| Formula | Space group | Case | Functional | Net magnetic moment [μB/atom] |
|---|---|---|---|---|
| tetragonal EuBi3 | #123 | -0.75% biaxial strain in the (001) plane | AM05+U | 0.00 |
| hexagonal KFe2Hg9 | #191 | - | DFT-PBE | 0.47 |
| Sb2Sr2CaFe2O8 | I4/mmm | - | r²SCAN+rVV10 | 0.47 |
| hexagonal Mn2PBr | #187 | - | DFT-PBE | 1.51 |
| LaVO3 | Pnma | +1% biaxial strain in the (001) plane, other dimensions held | DFT-PBEsol | 0.40 |
| NiSnO2Cl2 | - | sheet, +1.5% uniaxial strain along a shortest lattice vector | rSCAN | 0.33 |
| hexagonal KBa3Ru2O9 | #194 | - | hybrid DFT (HSE06) | 0.33 |
| Rb2KNi2O4 | Cmcm | - | DFT (r2SCAN) | 0.00 |
| monoclinic MnFeAs2O6 | #8 | - | DFT-PBE | 0.83 |
| monoclinic LiCu2CrF7 | #15 | - | PBE+U | 0.36 |
| tetragonal HfZr2MoO8 | #115 | - | DFT (LDA) | 0.00 |
| B2 MnHg | - | - | AM05 | 0.00 |